Within DFT (PBEsol), Co4HfZrSi4 in C2/m is found to have a density of states within about 0.2 eV of the Fermi level of 0.512 states/eV per atom.